## O1 Te1 Zr1(001) slab (P4/nmm)
r2SCAN+rVV10 results
semilocal EA: 4.62 eV
ionization energy (IE) calculated with a semilocal XC functional: 5.48 eV

## O4 Sb1 Ta1(010) slab (Pbcn)
r2SCAN+rVV10 results
remark: the crystal distorts in a learned potential
semilocal EA: 3.44 eV
ionization energy (IE) calculated with a semilocal XC functional: 6.13 eV

## Ag1 Ga1 Hg2 Te4(001) slab (I4̄2m)
r2SCAN+rVV10 results
semilocal EA: 4.55 eV
ionization energy (IE) calculated with a semilocal XC functional: 4.83 eV

## Ca1 Cu2 O4(001) slab (I4₁/a)
r2SCAN results
remark: about 0.8 eV more on a face of like energy; a learned potential puts a cut that couldn't be used 0.13 J/m² lower
semilocal EA: 4.84 eV
ionization energy (IE) calculated with a semilocal XC functional: 5.81 eV

## Ca1 Pb1 Te2(110) slab (P4/mmm)
r2SCAN+rVV10 results
semilocal EA: 3.42 eV
ionization energy (IE) calculated with a semilocal XC functional: 4.70 eV

## Dy3 Ga1 O6(110) slab (Cmc2₁)
r2SCAN+rVV10 results
remark: 4f levels left out
semilocal EA: 1.39 eV
ionization energy (IE) calculated with a semilocal XC functional: 5.65 eV

## Ba2HoSbO6 (Fm-3m), (100) surface
r2SCAN+rVV10 results
remark: 4f levels left out
semilocal EA: 0.34 eV
ionization energy (IE) calculated with a semilocal XC functional: 5.06 eV

## C1 Mg1 N2(011̄2) slab (R3̄m)
r2SCAN results
semilocal EA: 1.28 eV
ionization energy (IE) calculated with a semilocal XC functional: 5.64 eV

## RbInTe2 (I4/mcm), (110) surface
r2SCAN+rVV10 results
remark: about 2.2 eV more on a face of like energy
semilocal EA: 1.90 eV
ionization energy (IE) calculated with a semilocal XC functional: 3.31 eV

## N3 V1 Zn2(100) slab (Cmc2₁)
r2SCAN+rVV10 results
semilocal EA: 4.10 eV
ionization energy (IE) calculated with a semilocal XC functional: 5.55 eV

## N1 O2 Ra1 Ta1(201) slab (P4/mmm)
r2SCAN+rVV10 results
remark: about 0.9 eV more on a face of like energy
semilocal EA: 3.15 eV
ionization energy (IE) calculated with a semilocal XC functional: 3.84 eV

## A-site-ordered perovskite YCu₃Cr₄O₁₂(211) slab
r2SCAN+rVV10 results
remark: from the mean of two faces 0.6 eV apart; a learned potential puts a cut that couldn't be used 0.15 J/m² lower
semilocal EA: 5.41 eV
ionization energy (IE) calculated with a semilocal XC functional: 5.71 eV

## Ag1 K1 S3 Te1(111) slab (P2₁/c)
r2SCAN+rVV10 results
semilocal EA: 3.22 eV
ionization energy (IE) calculated with a semilocal XC functional: 5.26 eV

## BaSc2Te4 (Pnma), (100) surface
r2SCAN+rVV10 results
semilocal EA: 3.30 eV
ionization energy (IE) calculated with a semilocal XC functional: 3.96 eV

## SrSm2S2F4 (I4/mmm), (001) surface
r2SCAN+rVV10 results
remark: about 1.6 eV less on a face of like energy; 4f levels left out
semilocal EA: 4.74 eV
ionization energy (IE) calculated with a semilocal XC functional: 6.81 eV

## moissanite-6H (SiC), (112̄0) face
r2SCAN+rVV10 results
semilocal EA: 3.80 eV
ionization energy (IE) calculated with a semilocal XC functional: 6.15 eV
lab value: SiC (6H, P63mc): electron affinity 3.8 eV; SiC (cubic, F-43m): ionisation energy 7 eV (photoemission threshold)

## Hg1 K2 Se4 Sn1(110) slab (I4̄2m)
r2SCAN+rVV10 results
remark: about 2.1 eV more on a face of like energy
semilocal EA: 1.90 eV
ionization energy (IE) calculated with a semilocal XC functional: 3.83 eV

## Ba1 O16 Sm2 W4(001) slab (C2/c)
r2SCAN results
remark: 4f levels left out
semilocal EA: 1.99 eV
ionization energy (IE) calculated with a semilocal XC functional: 6.39 eV

## Ba1 Mg2 S3(010) slab (Immm)
r2SCAN+rVV10 results
semilocal EA: 2.89 eV
ionization energy (IE) calculated with a semilocal XC functional: 5.21 eV

## ordered Ba₁.₅Sr₀.₅NF(010) slab (Cm)
r2SCAN results
semilocal EA: 0.49 eV
ionization energy (IE) calculated with a semilocal XC functional: 2.01 eV

## B3 Ca4 La1 O10(010) slab (Cm)
r2SCAN results
remark: a learned potential puts a cut that couldn't be used 0.30 J/m² lower
semilocal EA: 0.76 eV
ionization energy (IE) calculated with a semilocal XC functional: 5.72 eV

## Hf7 O16 Sr2(112̄3) slab (R3̄)
r2SCAN results
semilocal EA: 1.70 eV
ionization energy (IE) calculated with a semilocal XC functional: 6.72 eV

## gamma-MgH2 (Pbcn), (010) surface
r2SCAN+rVV10 results
semilocal EA: 2.17 eV
ionization energy (IE) calculated with a semilocal XC functional: 6.42 eV

## As2 Ca1 Zn2(101̄1) slab (P3̄m1)
r2SCAN+rVV10 results
remark: about 0.6 eV more on a face of like energy
semilocal EA: 3.13 eV
ionization energy (IE) calculated with a semilocal XC functional: 3.98 eV